Task: estimate the DFT (r2SCAN) result for TiTaCN in P4/mmm (on the lattice of TiHfCN).
Answer: density of states within about 0.2 eV of the Fermi level 0.363 states/eV per atom, mean Fermi velocity 7.753 10⁵ m/s, Drude plasma energy (mean over directions) 7.381 eV, Drude plasma energy (in the basal plane) 7.477 eV, Drude plasma energy (along c) 7.184 eV and resistivity times mean free path, ρλ (mean over directions) 7.342 10⁻¹⁶ Ω m²